Computed values

Within r²SCAN-D4//ωB97X-D3(BJ), the gas-phase ion-pair formation e⁻ + RhCp(CO)(CNMe) → Rh(CO)(CNMe)⁺ + Cp⁻ + e⁻ (CNMe: methyl isocyanide) (remark: not checked against measurements; a ground state's spin is unsure) is found to have a thermodynamic threshold (T = 0 K) of 8.82 eV.
the gas-phase dissociative electron attachment e⁻ + MoEtCl → MoEt⁻ + Cl was studied in CCSD(T)//ωB97X-D3(BJ) (remark: not checked against measurements), where its thermodynamic threshold (T = 0 K) equals 3.80 eV.
Within PBE0-D3(BJ)//ωB97X-D3(BJ), the F⁻ + MoF₄(SH)⁺ ion-pair channel of gas-phase MoF₅(SH) under electron impact (remark: not checked against measurements) is found to have a thermodynamic threshold (T = 0 K) of 9.37 eV.
Within B2GP-PLYP-D3(BJ)//ωB97X-D3(BJ), the gas-phase DEA reaction e⁻ + N₂F₄ → NF₂⁻ + NF₂ (parent molecule: tetrafluorohydrazine) (remark: not checked against measurements) is found to have a thermodynamic threshold (T = 0 K) of -0.40 eV.
the gas-phase dissociative ionization e⁻ + SH(NMe2) → S(NMe2)⁺ + H + 2 e⁻ was studied in B2GP-PLYP-D3(BJ)//ωB97X-D3(BJ) (remark: not checked against measurements), where its thermodynamic threshold (T = 0 K) equals 10.50 eV.
dissociative electron ionisation of an isolated CHF₂I molecule into CF₂I⁺, atomic hydrogen and 2 outgoing electrons was studied in ωB97M-V//ωB97X-D3(BJ), where its thermodynamic threshold (T = 0 K) equals 12.19 eV.
the gas-phase dissociative ionization e⁻ + GaCl2(SMe) → GaCl2⁺ + SMe + 2 e⁻ was studied in PBE0-D3(BJ)//ωB97X-D3(BJ) (remark: not checked against measurements), where its thermodynamic threshold (T = 0 K) equals 11.37 eV.
Within r²SCAN-D4//ωB97X-D3(BJ), dissociative electron attachment to gas-phase AlFI yielding AlI⁻ + F (remark: not checked against measurements) is found to have a thermodynamic threshold (T = 0 K) of 4.33 eV.